Calculated properties

Formula & Case & Theory & Remark & log10(R_Cu(111)/R_SiOCH) for uptake at 150 °C \\
\hline
bare Cu(111) surface versus a methylated amorphous SiO2 surface used to model SiOCH, with 2.8 Si-CH3 and 1.4 OH per nm² & initial uptake of tricarbonyl(2,3-dimethylbutadiene)ruthenium after the inhibitor acetic acid (100 Pa; a layer with a one-molecule gap in each cell wherever it stays, which leaves SiOCH with none), precursor at 10 Pa & transition-state theory on optB88-vdW//r2SCAN+rVV10 (no better than guessing on published processes) & r2SCAN+rVV10 missed its lab check on sticking probabilities; first steps on ideal surfaces, not a film's selectivity; one patch of a glass that a learned potential made; the slab may have a lower form; this approach missed its lab check on selectivity; uptake on Cu(111) is rough; uptake on SiOCH may be too low & -13.0 \\